Formula & Symmetry & Method & Result \\
\hline
BaLaCuS$_{3}$ & Pnma & r2SCAN meta-GGA & Cu–S nearest-neighbor distance 2.32 Å; La–S nearest-neighbor distance 2.92 Å; Ba–S nearest-neighbor distance 3.15 Å \\
CdSiAsP & Cc & r2SCAN meta-GGA & Si–P nearest-neighbor distance 2.26 Å; Si–As nearest-neighbor distance 2.36 Å; Cd–P nearest-neighbor distance 2.56 Å \\
BaCo$_{2}$(PO$_{4}$)$_{2}$ & P-3 & r2SCAN+U & P–O nearest-neighbor distance 1.50 Å; Co–O nearest-neighbor distance 1.91 Å; Ba–O nearest-neighbor distance 2.75 Å \\
BaCuP & P-6m2 & r2SCAN meta-GGA & Cu–P nearest-neighbor distance 2.41 Å; Ba–Cu nearest-neighbor distance 3.34 Å \\
TiSn$_{2}$O$_{6}$ & P4$_{2}$/mnm & r2SCAN meta-GGA & Ti–O nearest-neighbor distance 1.97 Å; Sn–O nearest-neighbor distance 2.06 Å \\
TbFeC$_{2}$ & Amm2 & r2SCAN meta-GGA & C–C nearest-neighbor distance 1.41 Å; Fe–C nearest-neighbor distance 1.92 Å; Tb–C nearest-neighbor distance 2.61 Å \\
Ag$_{3}$AuS$_{2}$ & I4$_{1}$32 & r2SCAN meta-GGA & Au–S nearest-neighbor distance 2.35 Å; Ag–S nearest-neighbor distance 2.64 Å \\
Ba$_{3}$Cr$_{2}$S$_{6}$ & R-3c & r2SCAN meta-GGA & Cr–S nearest-neighbor distance 2.44 Å; Ba–S nearest-neighbor distance 3.18 Å \\
Bi$_{2}$OSe$_{2}$ & Ibam & r2SCAN+rVV10 & Bi–O nearest-neighbor distance 2.35 Å; Bi–Se nearest-neighbor distance 2.79 Å \\
La$_{6}$FeGe$_{2}$S$_{14}$ & P3 & r2SCAN meta-GGA & Ge–S nearest-neighbor distance 2.18 Å; Fe–S nearest-neighbor distance 2.58 Å; La–S nearest-neighbor distance 2.85 Å \\
Nb(S$_{2}$)(P$_{2}$S$_{6}$) & Cmce & r2SCAN+rVV10 & P–S nearest-neighbor distance 1.99 Å; S–S nearest-neighbor distance 2.02 Å; Nb–S nearest-neighbor distance 2.50 Å \\
szomolnokite (FeSO$_{4}$·H$_{2}$O) & - & r2SCAN+U & H–O nearest-neighbor distance 0.98 Å; S–O nearest-neighbor distance 1.47 Å; Fe–O nearest-neighbor distance 2.06 Å \\
MgGaN & P4/nmm & r2SCAN meta-GGA & Ga–N nearest-neighbor distance 1.85 Å; Mg–N nearest-neighbor distance 2.14 Å \\
MgSeO$_{4}$ & Pnma & r2SCAN meta-GGA & Se–O nearest-neighbor distance 1.63 Å; Mg–O nearest-neighbor distance 1.99 Å \\
AgAlTe$_{2}$ & Pmn2$_{1}$ & r2SCAN+rVV10 & Al–Te nearest-neighbor distance 2.51 Å; Ag–Te nearest-neighbor distance 2.73 Å \\
Bi$_{2}$In$_{2}$Te$_{5}$ & P-3m1 & r2SCAN+rVV10 & In–Te nearest-neighbor distance 2.88 Å; Bi–Te nearest-neighbor distance 3.11 Å \\